DFT results

crystal	symmetry	method	ΔE_MLIP (lowest alternative structure found minus the crystal, both MLIP-relaxed only) [meV atom⁻¹]
Tl3CuI4	I-43m	the learned potential PET-MAD	-8